monoclinic hafnia in P2<sub>1</sub>/c, complex of Ta substituting for Hf and the N interstitial, in its lowest form at each charge | DD-r²SCAN (remark: the pair may not be bound; not checked against measurements) | (2+/0) level relative to the valence band maximum: 2.60 eV | pressure coefficient of ε(+2/0) − E<sub>V</sub>: 24 meV/GPa | pressure coefficient of E<sub>C</sub> − ε(+2/0): -17 meV/GPa
N diffusion along the Σ17 (410)[001] symmetric tilt grain boundary in fcc Cu | RPBE (remark: the same calculation in r2SCAN missed its lab check) | sum of migration energy along [001] and any defect formation energy: 0.48 eV | sum of migration energy along [1-40] and any defect formation energy: 1.24 eV | change in diffusion activation energy from bulk to boundary (direction of lowest activation energy): -0.38 eV | effective boundary activation energy with segregation, Q<sub>gb</sub> + E<sub>seg</sub>, minus the bulk activation energy (lowest-Q direction): -1.22 eV
HfO<sub>2</sub> with an interfacial layer of SiO<sub>2</sub> on Si<sub>0.5</sub>Ge<sub>0.5</sub>(001) strained to match silicon, mean line of the regular O atoms inside the amorphous SiO2 on the channel's lower face in a stack | PBEsol ΔSCF on HSE06 geometries (remark: one small model of the interface; the alloy is an ordered stand-in; includes this model's interface dipole) | O 1s core-level energy below the Si<sub>0.5</sub>Ge<sub>0.5</sub> valence band maximum, with one-point calibration to experiment: 532.89 eV
SiO2 on Si3N4, N atom (bonded to 3 Si at 1.68 to 1.75 Å; 2.7 Å from the defect's centre; 1.4 Å into the amorphous Si3N4 from the interface) at an N dangling bond (backed by two Si) with Se in place of the N (charge -2; 3.7 Å into the amorphous Si3N4 from the interface) in a stack | r²SCAN ΔSCF on HSE06 geometries (remark: atoms' shifts narrowly missed their lab check; one small model of the interface; atoms move off their sites) | core-level shift (CLS) of N 1s from its mean binding energy inside the pristine (defect-free) amorphous Si<sub>3</sub>N<sub>4</sub>: -2.63 eV
non-crystalline In–Ga–Zn oxide with [In]:[Ga]:[Zn] = 2:1:1, In atom (bonded to 5 O; 2.14 Å from the defect) at an O vacancy (charge +2; the missing O was bonded to 2 In, 1 Ga and 1 Zn; nearest metals In at 2.1 Å, Ga at 2.4 Å, In at 2.7 Å, Zn at 2.7 Å and In at 3.5 Å) | HSE06 on r²SCAN geometries (remark: such values missed their lab check, which had only other elements; a learned potential made the glass) | quadrupole coupling constant C_Q of ¹¹⁵In: 149 MHz
non-crystalline In–Ga–Zn oxide with [In]:[Ga]:[Zn] = 5:1:3, O atom (of a hydroxyl; neighbours Zn at 2.06 Å (which has 4 O), Zn at 2.09 Å (4 O), In at 2.27 Å (4 O); H at 0.987 Å; 0.99 Å from the defect) at an O vacancy holding two H (charge +2; as one H on metal and a hydroxyl; the missing O was bonded to 2 In, 1 Ga and 1 Zn; nearest metals In at 2.2 Å, Zn at 2.2 Å, In at 2.3 Å, Ga at 2.3 Å and In at 3.4 Å) | HSE06 ΔSCF on r²SCAN geometries (remark: a learned potential made the glass; without the cell's charged background, about 0.2 eV higher per unit of positive charge) | oxygen 1s core-level binding energy minus its mean value in the film without defects: 1.62 eV
monoclinic ZrO2 in P21/c, Tc on Zr's site, charge 0, spin 3/2, about C1 symmetry, nucleus: Zr with 7 O at 2.05 to 2.26 Å, 3.19 Å from the atom with the most spin | r²SCAN on HSE06 geometries (remark: not checked against measurements) | quadrupole interaction constant eQV_zz/h for zirconium-91: -19.9 MHz
w-Zn<sub>0.67</sub>Mg<sub>0.33</sub>O(0001) capacitor (W(110) electrodes, shorted, V = 0), 8 cation planes thick, ordered alloy with zigzag chains of the rarer cation, bcc W strained to fit the film, single domain | RPBE on r²SCAN+rVV10 geometries (remark: the same calculation in HSE06 missed its lab check; the electrode is strained by up to 5.7%; an interface reacted; carriers spilled into the film in r2SCAN+rVV10, so barriers and fields reflect a pinned band edge, not the interface) | electron SBH at the interface on the tail side of the polarization vector: -0.71 eV | Φ<sub>n</sub> (P pointing toward the interface): -0.07 eV | E<sub>F</sub> − E<sub>V</sub> at the interface that the polarisation points away from: 2.53 eV | E<sub>F</sub> − E<sub>V</sub> at the interface that the polarisation points towards: 1.89 eV
non-crystalline In–Ga–Zn oxide with [In]:[Ga]:[Zn] = 2:1:3, O atom (neighbours In at 2.11 Å (which has 5 O), In at 2.17 Å (6 O), In at 2.17 Å (6 O), In at 2.22 Å (6 O)), defect-free, quenched sample 7, 1 eV broadening, energy scale calibrated to ZnO's measured peak | r²SCAN with half a core hole (remark: such values missed their lab check; a learned potential made the glass) | oxygen K-edge photoabsorption onset (defined by σ reaching 0.25 Mb): 531.51 eV | intensity-weighted mean energy of the O K-edge absorption (528–548 eV): 538.53 eV | O K-edge XAS peak position (1st of 2 peaks): 533.6 eV | energy position of oxygen K-edge XANES peak 2 of 2: 539.2 eV
GaAs (gallium arsenide) in F-43m, B_Ga at the Ga core of the 90° Shockley partial dislocation, Burgers vector 1/6⟨112⟩, line along ⟨110⟩, glide plane (111), core structure: glide set, with the double-period reconstruction, one defect per 16.0 Å of line | HSE06 on r²SCAN geometries (remark: not checked against measurements) | most stable charge state at the dislocation core with the Fermi level at mid-gap: 0.00 e | thermodynamically stable defect charge state in bulk, midgap Fermi level: 0.00 e
the reaction Ta((CH3)3CN)(N(CH3)2)2* → Ta((CH3)3CN)(N(CH3)2)* + N(CH3)2* on N-terminated ε-TaN(10-11) | r²SCAN+rVV10//rev-vdW-DF2 (remark: this method puts whole depositions too far uphill) | energy of reaction with all species adsorbed separately: 0.00 eV
8-formula-unit perovskite CaTiO<sub>3</sub> cell containing 1 Zn and 2 Ta in place of Ti atoms, lowest arrangement found, stress-free, space group P1, pseudocubic axes a ≤ b ≤ c | DFT-PBEsol (remark: the same calculation in PBEsol on the r2SCAN+rVV10 structure missed its lab check) | optical relative permittivity parallel to a: 5.62 | ε<sub>∞</sub> along b: 5.62 | high-frequency dielectric constant along c: 5.49
dissociation of Mo(C<sub>6</sub>H<sub>6</sub>)<sub>2</sub>* into Mo(C<sub>6</sub>H<sub>6</sub>)* and C<sub>6</sub>H<sub>6</sub>* on Mo/N-terminated β-Mo<sub>2</sub>N(001) | r²SCAN+rVV10//rev-vdW-DF2 (remark: the same calculation in rev-vdW-DF2 missed its lab check; an adsorbed state has a lower form, perhaps behind a barrier; the path may rise further; a lower path, on which other bonds change too, may exist; only an estimate, as no saddle converged) | activation energy from the adsorbed reactant: 1.27 eV
reaction MoI<sub>4</sub>(g) + 4/3 Si<sub>3</sub>H<sub>8</sub>(g) → MoSi<sub>2</sub>(s) + 2 SiI<sub>2</sub>(g) + 16/3 H<sub>2</sub>(g), per MoI<sub>4</sub> consumed | CCSD(T) with measured sublimation enthalpies and rev-vdW-DF2's formation energy of the solid | ΔH<sub>r</sub> at 298 K: -1.97 eV
fluorinated MgO(111) (13.1 nm⁻² bridging F) after adsorption of 4.4 nm⁻² HF, 0.92 nm² cell | r²SCAN+rVV10 (remark: a rebuilt layer, which a real surface needn't reach) | average Bader charge before modification on lifted surface O bonded to 1 added H: -1.73 e | final mean Bader charge on lifted surface O with 1 bonds to added H: -1.44 e | d<sub>avg</sub> of uncleaved oxygen–magnesium back bonds before the surface is modified (surface O subsequently raised and coordinated by 1 added H): 2.101 Å | mean d(O–Mg) of intact back bonds after modification (lifted surface O bearing 1 added H): 1.928 Å
Ta(110) (clean surface), ordered monolayer of the amine C18H39N (R-NH2 → RNH2*, R = octadecyl), 4.35 molecules per nm², 1 per cell | r²SCAN+rVV10 on rev-vdW-DF2 geometries (remark: not checked against measurements) | energy of reaction per attached molecule starting from the unfunctionalised substrate and the gas (negative if downhill): -2.40 eV | φ (uncoated substrate): 5.01 eV
the reaction CH3C(CH3)NCHCH* → CH3C(CH3)N* + C2H2* on Al-terminated Ni2Al3(10-11) | RPBE//rev-vdW-DF2 (remark: not checked against measurements) | energy of reaction with all species adsorbed separately: -0.82 eV
the gas-phase protolysis Ti(CH3)Cl3 + HN(CH3)2 → Ti(N(CH3)2)(CH3)Cl2 + HCl | PW6B95-D3(BJ)//ωB97X-D3(BJ) (remark: the same calculation in ωB97M-V missed its lab check on activation energies) | activation enthalpy at 298 K relative to the separated reactants on the singlet surface: 55.0 kJ/mol
CaF2(111), reaction Ca* + PMe3(g) → Ca(PMe3)* at a top Ca atom (originally bonded to 7 F), 1.52 nm² cell | rev-vdW-DF2//r²SCAN+rVV10 (remark: not checked against measurements) | reaction energy of ligand uptake: -0.54 eV
corundum (aluminum oxide), complex of La substituting for Al and the O self-interstitial, charge +2, spin 1, about C1 symmetry, nucleus: O with 1 O at 1.32 Å, 2 Al at 1.88 to 2.11 Å and 1 La at 2.60 Å, 5.15 Å from the atom with the most spin | r²SCAN on HSE06 geometries (remark: in a test radical the isotropic part was over 25% off the all-electron value) | a<sub>iso</sub>(¹⁷O): -17.7 MHz | ¹⁷O anisotropic HFCC A<sub>aniso</sub> (A∥ = A<sub>iso</sub> + 2A_aniso): -24.6 MHz
H(ads) on Ir(211) predosed with Si to 3.7 atoms per nm², 1.09 nm² cell | rev-vdW-DF2 | shortest H-Ir distance (adsorbate H, surface Ir): 1.78 Å
low-density a-InGaZnO<sub>4</sub> containing one V_O, ρ = 5.24 g cm⁻³, 32 sampled sites that can trap electrons, Fermi level at the conduction band minimum | HISS (remark: a learned potential made the glass; not checked against measurements) | percentage of sites whose stable charge state is +2: 9 %
amorphous SiO<sub>2</sub> surface with 4.1 OH groups per nm², band of the bend of OH bonded to Hf and Si (the higher in wavenumber of 2 such; one mode per cell) at the reacting site before the step (O)2HfCl2* + H2O → (O)2HfCl(OH)* + HCl (earlier: HfCl4 binds at O-H and loses Cl as HCl, then the grafted group loses Cl as HCl to another O-H), 1.5 nm² cell | rev-vdW-DF2 (remark: not checked against measurements; one small patch, and a learned potential made the glass) | surface-normal component of the infrared intensity per cell: 46 km/mol
gaseous SF2Br, name: bromodifluorosulfur | binary-encounter-Bethe (BEB) theory on Hartree-Fock orbitals with an ωB97M-V threshold (remark: this method missed its lab check) | peak total electron-impact ionisation cross-section: 8.05 Å²